GLLB-SC run on Mg2Zn2S3Se (P3m1) finished: electron band mass = 0.23 m₀
GGA-PBE run on Sr2ZrSnO6 (C2/m), +1.5% biaxial strain parallel to (001), zero out-of-plane strain finished: energy relative to the unstrained structure = 5.917 meV/atom, average of the two in-plane principal stresses (tension taken as positive) = 4.680 GPa